Computed values

Task: estimate the HSE06 result for F in an interstitial position complexed with substitutional F on the O site in monoclinic HfO2 (space group P21/c) (charge +1, spin 1/2, on the O site with 3 Hf at a mean 2.08 Å, about C1 symmetry, nucleus: Hf with 7 O at 2.05 to 2.24 Å, 3.06 Å from the atom with the most spin) (remark: a lower, rearranged state exists; the isotropic part lacks core polarization).
Answer: ¹⁷⁷Hf Fermi contact hyperfine interaction -6.51 MHz and dipolar ¹⁷⁷Hf hyperfine coupling constant T (A∥ = a_iso + 2T) -0.19 MHz